First-principles data

Compound	Space group	Case	Functional	Remark	Result
ScFe2CP	Cmcm	Mn substituting for Sc, 1 in 6	DFT (r2SCAN)	doubtful: the cells may be in different spin or electronic states, so their differences needn't come from the stated change	density of electronic states g(E) within roughly 0.4 eV on either side of the Fermi level 0.488 states/eV per atom; spin polarization P close to the Fermi level -4.37 %; total magnetic moment per cell 4.272 μ_B
Hf2Zr2NbS10	P3m1	neutral S vacancy (site 1 of 10), 45-atom cell	optB88-vdW	-	density of electronic states g(E) within roughly 0.4 eV on either side of the Fermi level 0.348 states/eV per atom
tetragonal YNi3Si3	I4/mmm	Au replacing Ni (Au_Ni) (5-fold site), 1 out of 12	DFT (PBEsol)	-	density of electronic states g(E) within roughly 0.4 eV on either side of the Fermi level 0.376 states/eV per atom
trigonal Ca3YAl8	P3m1	neutral vacant Ca site (Va_Ca) (next to 12 Al, 3 Ca and 1 Y), 36-atom supercell	DFT (r2SCAN)	-	density of electronic states g(E) within roughly 0.4 eV on either side of the Fermi level 0.482 states/eV per atom
orthorhombic Fe2Pd6Au	Fmmm	-	DFT (PBEsol)	-	density of electronic states g(E) within roughly 0.4 eV on either side of the Fermi level 0.825 states/eV per atom; spin polarization P close to the Fermi level -45.85 %; maximum site-projected spin moment 3.214 μ_B
tetragonal Sr4Nb3O10	I4/mmm	Ba replacing Sr (Ba_Sr) (9-fold site), 1 out of 8	HSE12s	-	density of electronic states g(E) within roughly 0.4 eV on either side of the Fermi level 0.186 states/eV per atom
rhombohedral ZrCoSiGe	R3m	-	DFT (r2SCAN)	-	density of electronic states g(E) within roughly 0.4 eV on either side of the Fermi level 0.530 states/eV per atom
beta-Cu3V2O8	-	Fe replacing Cu (Fe_Cu) (site 2 of 2), 1 out of 6	DFT (PBEsol)	not the ground state; doubtful: the moment doesn't fit the electron count, so bands are partly filled on this k-mesh	density of electronic states g(E) within roughly 0.4 eV on either side of the Fermi level 0.308 states/eV per atom; spin polarization P close to the Fermi level -44.48 %; total magnetic moment per cell 8.823 μ_B; maximum site-projected spin moment 3.646 μ_B
monoclinic Ba3SrAu4Sn4	C2/m	-	DFT (PBEsol)	-	density of electronic states g(E) within roughly 0.4 eV on either side of the Fermi level 0.776 states/eV per atom
Zr4CuN2	P21/m	Hf substituting for Zr (16-fold site), 1 in 16	DFT (PBEsol)	-	density of electronic states g(E) within roughly 0.4 eV on either side of the Fermi level 0.514 states/eV per atom
SnGe5	C2221	Ga substituting for Ge (site 2 of 4), 1 in 20	DFT (PBEsol)	doubtful: it relaxed to a cell whose proportions differ from the given one's by over 8%	density of electronic states g(E) within roughly 0.4 eV on either side of the Fermi level 0.157 states/eV per atom
trigonal Nb4Te7S	P3m1	-	vdW-DF3-opt2	doubtful: the cells may differ in a second way, such as a distortion that only some of them made, so their differences needn't come from the stated change	density of electronic states g(E) within roughly 0.4 eV on either side of the Fermi level 0.739 states/eV per atom
Ti3In	Fm-3m	neutral In-on-Ti antisite (next to 4 In and 4 Ti), 32-atom cell	DFT (r2SCAN)	-	density of electronic states g(E) within roughly 0.4 eV on either side of the Fermi level 0.833 states/eV per atom; spin polarization P close to the Fermi level -17.02 %; maximum site-projected spin moment 1.589 μ_B
α-Sn	Fd-3m	Rh substituting for Sn, 1 in 32	SOGGA	-	density of electronic states g(E) within roughly 0.4 eV on either side of the Fermi level 0.241 states/eV per atom
A15 Cr3Ir	-	W replacing Ir (W_Ir), 1 out of 8	DFT (PBEsol)	-	density of electronic states g(E) within roughly 0.4 eV on either side of the Fermi level 1.279 states/eV per atom
trigonal CoIn8	P31m	neutral vacant In site (Va_In) (next to 2 Co and 8 In), 27-atom supercell	DFT (PBEsol)	-	density of electronic states g(E) within roughly 0.4 eV on either side of the Fermi level 0.567 states/eV per atom